Simulation summary

Calculations on Cr2AlNbSe6 [R3] with DFT-r2SCAN yield a density of states within about 0.2 eV of the Fermi energy of 0.247 states/eV per atom, a DOS spin polarization near EF of -96.74 % and a maximum local spin moment of 2.900 Bohr magnetons.

With DFT-r2SCAN, we obtain for TaNbCN [P3m1] a density of states within about 0.2 eV of the Fermi energy of 0.496 states/eV per atom and a mean Fermi speed of 3.877 10⁵ m/s.

With SCAN, we obtain for GeSi2C2Sn [Cm] (-3% uniaxial strain along [001]) a density of states within about 0.2 eV of the Fermi energy of 0.052 states/eV per atom.

With DFT-PBEsol, we obtain for RuPt [P4/mmm] (-1.6% biaxial strain in the (001) plane) a density of states within about 0.2 eV of the Fermi energy of 1.308 states/eV per atom, a mean Fermi speed of 4.949 10⁵ m/s and a mean in-plane stress σ∥ (positive = tensile) of -8.070 GPa.

With DFT-PBEsol, we obtain for WTiO4 [Cmmm] (+3% biaxial strain in the (010) plane, other dimensions held) a density of states within about 0.2 eV of the Fermi energy of 0.679 states/eV per atom, a strain energy per atom of 37.10 meV/atom and a mean in-plane stress σ∥ (positive = tensile) of 17.42 GPa.

With DFT (LDA), we obtain for Au5Sn [R32] (-0.8% biaxial strain in the (10-10) plane) a density of states within about 0.2 eV of the Fermi energy of 0.266 states/eV per atom and a mean in-plane stress σ∥ (positive = tensile) of -1.448 GPa.

Calculations on Zr6FeTe2 [P-62m] (+3% biaxial strain in the (0001) plane, other dimensions held) with MS2 yield a density of states within about 0.2 eV of the Fermi energy of 0.730 states/eV per atom.

With DFT (LDA), we obtain for MnNiS2 [R3m] (remark: not the ground state) a density of states within about 0.2 eV of the Fermi energy of 0.782 states/eV per atom, a mean Fermi speed of 2.490 10⁵ m/s, a DOS spin polarization near EF of 4.94 % and a maximum local spin moment of 1.859 Bohr magnetons.

Calculations on rutile VO2 [P42/mnm] with DFT-r2SCAN yield a density of states within about 0.2 eV of the Fermi energy of 0.461 states/eV per atom, a DOS spin polarization near EF of 100 % and a maximum local spin moment of 1.129 Bohr magnetons.

Calculations on Be2Ir4GaAl [R-3m] with DFT-PBEsol yield a density of states within about 0.2 eV of the Fermi energy of 0.270 states/eV per atom.

With DFT-PBE, we obtain for Au5Ag [P2/m] (+1.2% biaxial strain in the (001) plane) a density of states within about 0.2 eV of the Fermi energy of 0.261 states/eV per atom and a mean in-plane stress σ∥ (positive = tensile) of 1.645 GPa.

Calculations on a two-dimensional structure of MoReS4 with DFT-r2SCAN yield a density of states within about 0.2 eV of the Fermi energy of 0.467 states/eV per atom.

Calculations on WNbS3Te [P3m1] with DFT (LDA) yield a density of states within about 0.2 eV of the Fermi energy of 0.722 states/eV per atom.

With DFT-PBEsol, we obtain for HfWCSi [R3m] (-2% uniaxial strain along [1-100]) a density of states within about 0.2 eV of the Fermi energy of 0.466 states/eV per atom, a mean Fermi speed of 3.991 10⁵ m/s, a strain energy per atom of 3.526 meV/atom and an axial stress under uniaxial loading (tensile positive) of -3.747 GPa.

With DFT-r2SCAN, we obtain for Zr2Ag [I4/mmm] a density of states within about 0.2 eV of the Fermi energy of 0.526 states/eV per atom and a mean Fermi speed of 4.376 10⁵ m/s.

With DFT-PBEsol, we obtain for MgMo4Al [C2/m] (+2.4% biaxial strain in the (001) plane) a density of states within about 0.2 eV of the Fermi energy of 0.760 states/eV per atom, a strain energy per atom of 12.72 meV/atom and a mean in-plane stress σ∥ (positive = tensile) of 5.445 GPa.

Calculations on NaCl-type LuN with MS2 yield a density of states within about 0.2 eV of the Fermi energy of 0.028 states/eV per atom.

With r2SCAN+rVV10, we obtain for Pt2Cu [I4/mmm] (on the lattice of Co2Cu) a density of states within about 0.2 eV of the Fermi energy of 0.870 states/eV per atom and a mean Fermi speed of 4.735 10⁵ m/s.

Calculations on CoCu [P-6m2] with DFT-PBE yield a density of states within about 0.2 eV of the Fermi energy of 0.975 states/eV per atom, a mean Fermi speed of 3.223 10⁵ m/s, a DOS spin polarization near EF of -65.53 % and a maximum local spin moment of 1.596 Bohr magnetons.

With DFT-PBEsol, we obtain for fluorite PrO2 [Fm-3m] a density of states within about 0.2 eV of the Fermi energy of 2.598 states/eV per atom, a mean Fermi speed of 0.467 10⁵ m/s, a DOS spin polarization near EF of 100 % and a maximum local spin moment of 1.126 Bohr magnetons. Measurements on PrO2 (Fm-3m) find an ordered moment of 0.6 μB (for Pr, low temperature, approximate value).

With PBE+D3, we obtain for Ga2PSb [P3m1] (-1% biaxial strain in the (0001) plane) a density of states within about 0.2 eV of the Fermi energy of 0.053 states/eV per atom.

Calculations on BaCoFeAs2 [I-4m2] (+2% biaxial strain in the (001) plane) with PBE+SOC yield a density of states within about 0.2 eV of the Fermi energy of 0.608 states/eV per atom.

With DFT-r2SCAN, we obtain for SrZrSe3 [P63/mmc] (remark: doubtful) a density of states within about 0.2 eV of the Fermi energy of 0.091 states/eV per atom.

With DFT-r2SCAN, we obtain for Ag3Cu2NiSn2 [Amm2] (-1.5% biaxial strain in the (010) plane) a density of states within about 0.2 eV of the Fermi energy of 0.387 states/eV per atom.

With BLYP, we obtain for Ni2PdIn3 [Cmmm] (+3% biaxial strain in the (001) plane, other dimensions held) a density of states within about 0.2 eV of the Fermi energy of 0.564 states/eV per atom.

Calculations on Pt3PdGe2Si2 [Pm] (at 2 GPa) with PW91 yield a density of states within about 0.2 eV of the Fermi energy of 0.257 states/eV per atom.

With revTPSS, we obtain for SrSnTi2Se6 [P4/mmm] (remark: doubtful) a density of states within about 0.2 eV of the Fermi energy of 0.338 states/eV per atom.

Calculations on Os [P63/mmc] (+3% biaxial strain in the (11-20) plane, other dimensions held) with DFT-PBEsol yield a density of states within about 0.2 eV of the Fermi energy of 0.653 states/eV per atom, a mean Fermi speed of 7.420 10⁵ m/s, a strain energy per atom of 77.94 meV/atom and a mean in-plane stress σ∥ (positive = tensile) of 27.62 GPa.

Calculations on Cu2Zn3O5 [R3m] (on the lattice of Cd2Zn3O5) with DFT (LDA) yield a density of states within about 0.2 eV of the Fermi energy of 0.615 states/eV per atom and a maximum local spin moment of 0.002 Bohr magnetons.

Calculations on Au2PbP2 [Cmcm] with vdW-DF-cx yield a density of states within about 0.2 eV of the Fermi energy of 0.338 states/eV per atom.

Calculations on PtPdGe2 [Pmc21] (+1% uniaxial strain along [001]) with DFT-PBEsol yield a density of states within about 0.2 eV of the Fermi energy of 0.275 states/eV per atom, a strain energy per atom of 0.527 meV/atom and an axial stress under uniaxial loading (tensile positive) of 1.155 GPa.

Calculations on Hf2Zr2C3As [R-3m] with DFT-PBE yield a density of states within about 0.2 eV of the Fermi energy of 0.199 states/eV per atom.